Within optB88-vdW, Mg2Zn2TeSe3 (space group R3m) (remark: doubtful: it includes the strain energy of another functional's geometry) is found to have an E_mix (ref. MgZnSe2 and MgZnTe2, both R3m) of 43.54 meV/atom.

Within DFT (PBEsol), ordered Mg0.5Zn0.5Te0.5Se0.5 (space group R3m) (remark: doubtful: the cell and its end members may not have kept one structure) is found to have an E_mix (ref. MgZnSe2 and MgZnTe2, both R3m) of 74.90 meV/atom.